Compound, Symmetry, Functional, Result
RbAgTe, P63/mmc, r2SCAN+rVV10, number of electrons in occupied 5p states per Te atom 5.0; normalized first moment of the occupied Te 5p projected density of states about the VBM -2.20 eV
SrMgPt, P-62m, r2SCAN, atomic volume 24 Å³/atom